r2SCAN+rVV10 predicts that KUTiTe5 in Pmma has an electric field gradient (EFG) Vzz at potassium nuclei of -0.31 ×10²¹ V/m², a potassium electric field gradient (EFG) asymmetry parameter of 0.95, a magnitude of the K quadrupole coupling constant of 0.458 MHz, a highest NQR transition frequency for K of 0.261 MHz, an electric field gradient (EFG) Vzz at titanium nuclei of -2.87 ×10²¹ V/m² and a titanium electric field gradient (EFG) asymmetry parameter of 0.10. DFT (r2SCAN) gives monoclinic NbO8P2Sn in C2/m an electric field gradient (EFG) Vzz at phosphorus nuclei of -3.29 ×10²¹ V/m² and a phosphorus electric field gradient (EFG) asymmetry parameter of 0.54. DFT (r2SCAN) predicts that trigonal K3O8Se2Tl in P-3m1 has an electric field gradient (EFG) Vzz at thallium nuclei of -5.76 ×10²¹ V/m², a thallium electric field gradient (EFG) asymmetry parameter of 0.00, an electric field gradient (EFG) Vzz at selenium nuclei of -1.95 ×10²¹ V/m² and a selenium electric field gradient (EFG) asymmetry parameter of 0.00. r2SCAN+rVV10 predicts that trigonal S4Se2TaV2 in P3m1 has an electric field gradient (EFG) Vzz at tantalum nuclei of -17.4 ×10²¹ V/m², a tantalum electric field gradient (EFG) asymmetry parameter of 0.00, a magnitude of the Ta quadrupole coupling constant of 1333 MHz and a highest NQR transition frequency for Ta of 286 MHz. DFT (r2SCAN) gives monoclinic Ge2Ru in C2/m an electric field gradient (EFG) Vzz at ruthenium nuclei of 8.20 ×10²¹ V/m², a ruthenium electric field gradient (EFG) asymmetry parameter of 0.77, a magnitude of the Ru quadrupole coupling constant of 91.2 MHz and a highest NQR transition frequency for Ru of 25.1 MHz. DFT (r2SCAN) predicts that tetragonal CuMg2Pt in I-4m2 has an electric field gradient (EFG) Vzz at copper nuclei of -2.47 ×10²¹ V/m², a copper electric field gradient (EFG) asymmetry parameter of 0.00, a magnitude of the Cu quadrupole coupling constant of 13.1 MHz and a highest NQR transition frequency for Cu of 6.56 MHz. DFT (r2SCAN) predicts that tetragonal Cu4Sc in I4/m has an electric field gradient (EFG) Vzz at scandium nuclei of -1.73 ×10²¹ V/m², a scandium electric field gradient (EFG) asymmetry parameter of 0.00, a magnitude of the Sc quadrupole coupling constant of 9.22 MHz, a highest NQR transition frequency for Sc of 1.98 MHz, an electric field gradient (EFG) Vzz at copper nuclei of -2.10 ×10²¹ V/m² and a copper electric field gradient (EFG) asymmetry parameter of 0.39. DFT (r2SCAN) predicts that CrFeB in Pnma has an electric field gradient (EFG) Vzz at chromium nuclei of 1.04 ×10²¹ V/m², a chromium electric field gradient (EFG) asymmetry parameter of 0.95, a magnitude of the Cr quadrupole coupling constant of 3.77 MHz, a highest NQR transition frequency for Cr of 2.15 MHz, an electric field gradient (EFG) Vzz at iron nuclei of 1.58 ×10²¹ V/m² and an iron electric field gradient (EFG) asymmetry parameter of 0.50. DFT (r2SCAN) predicts that tetragonal Ag5Zn4 in I4/mmm has an electric field gradient (EFG) Vzz at zinc nuclei of -1.13 ×10²¹ V/m², a zinc electric field gradient (EFG) asymmetry parameter of 0.36, a magnitude of the Zn quadrupole coupling constant of 3.33 MHz and a highest NQR transition frequency for Zn of 0.975 MHz. r2SCAN+rVV10 gives monoclinic C18H15Br2NO2 in Pc an electric field gradient (EFG) Vzz at nitrogen nuclei of -7.09 ×10²¹ V/m², a nitrogen electric field gradient (EFG) asymmetry parameter of 0.43, a magnitude of the N quadrupole coupling constant of 3.50 MHz and a highest NQR transition frequency for N of 3.00 MHz. r2SCAN+rVV10 predicts that triclinic C10H12O2S4W in P-1 has an electric field gradient (EFG) Vzz at tungsten nuclei of -36.3 ×10²¹ V/m² and a tungsten electric field gradient (EFG) asymmetry parameter of 0.29. DFT (r2SCAN) gives orthorhombic CrNi3S2Se2 in Cmm2 an electric field gradient (EFG) Vzz at sulfur nuclei of -3.22 ×10²¹ V/m², a sulfur electric field gradient (EFG) asymmetry parameter of 0.09, a magnitude of the S quadrupole coupling constant of 5.41 MHz and a highest NQR transition frequency for S of 2.71 MHz. DFT (r2SCAN) predicts that tetragonal Fe3MnSi8 in P4/mmm has an electric field gradient (EFG) Vzz at manganese nuclei of 0.58 ×10²¹ V/m², a manganese electric field gradient (EFG) asymmetry parameter of 0.00, a magnitude of the Mn quadrupole coupling constant of 4.64 MHz and a highest NQR transition frequency for Mn of 1.39 MHz. DFT (r2SCAN) predicts that orthorhombic Au2MgSc3 in Pmc21 has an electric field gradient (EFG) Vzz at magnesium nuclei of 0.29 ×10²¹ V/m², a magnesium electric field gradient (EFG) asymmetry parameter of 0.79, a magnitude of the Mg quadrupole coupling constant of 1.39 MHz and a highest NQR transition frequency for Mg of 0.382 MHz. r2SCAN+U predicts that cubic CrNpO6Ra2 in Fm-3m has an electric field gradient (EFG) Vzz at oxygen nuclei of 4.21 ×10²¹ V/m², an oxygen electric field gradient (EFG) asymmetry parameter of 0.23, a magnitude of the O quadrupole coupling constant of 2.60 MHz and a highest NQR transition frequency for O of 0.773 MHz. r2SCAN+rVV10 predicts that tetragonal Br2Cs2F4Se in I4/mmm has an electric field gradient (EFG) Vzz at bromine nuclei of 42.1 ×10²¹ V/m², a bromine electric field gradient (EFG) asymmetry parameter of 0.00, a magnitude of the Br quadrupole coupling constant of 314 MHz, a highest NQR transition frequency for Br of 157 MHz, an electric field gradient (EFG) Vzz at fluorine nuclei of 13.1 ×10²¹ V/m² and a fluorine electric field gradient (EFG) asymmetry parameter of 0.10.